Simulation summary

Formula & Space group & System & Functional & Remark & Result \\
\hline
trigonal NbMo$_2$ & No. 164 & tantalum dopant on a niobium site, 11.1% Ta & revTPSS & - & density of electronic states g(E) within roughly 0.4 eV on either side of the Fermi level 0.551 states/eV per atom \\
trigonal Hf$_4$CNS$_2$ & No. 164 & - & PBE & - & density of electronic states g(E) within roughly 0.4 eV on either side of the Fermi level 0.326 states/eV per atom \\
tetragonal Y$_2$PCl$_3$ & No. 123 & - & r2SCAN & doubtful & density of electronic states g(E) within roughly 0.4 eV on either side of the Fermi level 0.182 states/eV per atom \\
GeC2Si5 & Amm2 & - & r2SCAN+rVV10 & - & density of electronic states g(E) within roughly 0.4 eV on either side of the Fermi level 0.135 states/eV per atom \\
CaCuP & P63/mmc & - & PBEsol & - & density of electronic states g(E) within roughly 0.4 eV on either side of the Fermi level 0.204 states/eV per atom \\
double perovskite Ba2MnMoO6 & Fm-3m & Rb substituting for Ba, 12.5% Rb & PBEsol & - & density of electronic states g(E) within roughly 0.4 eV on either side of the Fermi level 0.329 states/eV per atom; spin polarisation near the Fermi level 5.60 %; total spin moment per cell 12.33 μ_B; highest spin magnetic moment among all atomic sites 3.163 μ_B \\
monoclinic FeAl$_2$B$_6$ & No. 12 & neutral boron on the aluminum site, 27-atom cell & optB88-vdW & - & density of electronic states g(E) within roughly 0.4 eV on either side of the Fermi level 0.283 states/eV per atom; spin polarisation near the Fermi level -11.77 %; total spin moment per cell 4.828 μ_B; highest spin magnetic moment among all atomic sites 1.572 μ_B \\
orthorhombic WRu$_3$O$_8$ & No. 47 & neutral oxygen vacancy defect (site 2 of 4), 24-atom cell & r2SCAN & doubtful: the cells may differ in a second way, such as a distortion that only some of them made, so their differences needn't come from the stated change & density of electronic states g(E) within roughly 0.4 eV on either side of the Fermi level 0.653 states/eV per atom \\